{"formula": "Ca3Mn2CoRu3Sb6", "sg": "F222", "xc": "WC", "remark": "doubtful", "net magnetic moment [μB/atom]": 0.33}
{"formula": "CrVZrN3", "sg": "P3m1", "xc": "GGA-PBEsol", "net magnetic moment [μB/atom]": 0.37}
{"formula": "FeCo6Ga3", "sg": "P21/m", "case": "uniaxial [100] strain of -3%", "xc": "r²SCAN", "net magnetic moment [μB/atom]": 1.12}
{"formula": "Hf2Ru3N5", "sg": "I4/mmm", "case": "keeping the Hf2Ti3N5 lattice", "xc": "SCAN", "net magnetic moment [μB/atom]": 0.18}
{"formula": "NbCo2", "sg": "P63/mmc", "xc": "r²SCAN", "net magnetic moment [μB/atom]": 0.92}
{"formula": "NpSi3", "sg": "P4/mmm", "case": "+2.4% biaxial strain in the (001) plane", "xc": "OFR2", "net magnetic moment [μB/atom]": 0.00}
{"formula": "CoFe5", "sg": "Amm2", "case": "keeping the CoNi5 lattice", "xc": "HSE", "net magnetic moment [μB/atom]": 2.68}
{"formula": "TiCu3", "sg": "Pm-3m", "case": "keeping the TiPd3 lattice", "xc": "r2SCAN+rVV10", "net magnetic moment [μB/atom]": 0.47}
{"formula": "MnPd2Ga", "sg": "Fm-3m", "xc": "GGA-PBEsol", "net magnetic moment [μB/atom]": 1.03}
{"formula": "Co5PtCu", "sg": "I4mm", "case": "shear strain of +0.75% between the [110] and [001] directions", "xc": "r²SCAN", "net magnetic moment [μB/atom]": 1.39}
{"formula": "Fe7Co", "sg": "Fm-3m", "xc": "r2SCAN+rVV10", "net magnetic moment [μB/atom]": 2.67}
{"formula": "TaNbCo4Mo2", "sg": "P-4m2", "case": "keeping the TaNbW4Mo2 lattice", "xc": "r²SCAN", "net magnetic moment [μB/atom]": 1.22}
{"formula": "Co2Pt7", "sg": "P-31m", "case": "keeping the Rh2Pt7 lattice", "xc": "MS-PBEl", "net magnetic moment [μB/atom]": 0.64}
{"formula": "BaIrPtO6", "sg": "P312", "xc": "r2SCAN+SOC", "net magnetic moment [μB/atom]": 0.29}
{"formula": "Mn4Pt5", "sg": "I4/mmm", "xc": "SOGGA11", "net magnetic moment [μB/atom]": 1.75}
{"formula": "CoNi", "sg": "P4/nmm", "xc": "SCAN", "net magnetic moment [μB/atom]": 1.26, "experiment": "CoNi (Fm-3m): saturation moment per atom 1.2 μB (extrapolated to 0 K and infinite field, magnetic induction)"}